r²SCAN run on FeNi3 [Pmmm, orthorhombic] finished: closest Ni–Ni contact distance = 2.43 Å, closest Fe–Fe contact distance = 2.48 Å
r²SCAN run on Ac2O2(SO4) [C2/c, monoclinic] finished: mean net atomic charge of Ac from Bader analysis = 2.32 e, mean net atomic charge of S from Bader analysis = 4.07 e, mean net atomic charge of O from Bader analysis = -1.45 e